| formula | space group | functional | mean atomic volume [Å^3/atom] |
|---|---|---|---|
| TiWCAs | P63mc | LDA | 12.7 |